Computed values

HSE06 hybrid DFT run on 2H-WSe2 (P63/mmc), La on W's site finished: dNN(La–Se) at q = 0 = 2.79 angstrom, off-center distance of the La dopant, charge state 0 = 0.01 angstrom, dNN(La–Se) at q = -2 = 2.77 angstrom, off-center distance of the La dopant, charge state -2 = 0.00 angstrom, dNN(La–Se) at q = -3 = 2.77 angstrom, off-center distance of the La dopant, charge state -3 = 0.03 angstrom
DD-RSH-CAM run on alpha-GeSe (Pnma), La on Ge's site finished: dNN(La–Se) at q = +1 = 2.97 angstrom, off-center distance of the La dopant, charge state +1 = 0.62 angstrom
HSE06 hybrid DFT run on As2Se3 (C2/m), lanthanum on the arsenic site, 4i lattice site, nearest-neighbour shell of 3 Se atoms, mean separation 2.47 Å finished: dNN(La–Se) at q = 0 = 3.01 angstrom, off-center distance of the La dopant, charge state 0 = 1.00 angstrom